## BaPtZn intermetallic in P6₃/mmc, #194, uniaxial strain ∥ [11-20]: +2%
r²SCAN results
electronic density of states near the Fermi level (within about 0.2 eV): 0.412 states/eV per atom
strain energy per atom: 1.447 meV per atom
uniaxial stress (tension positive): 0.989 GPa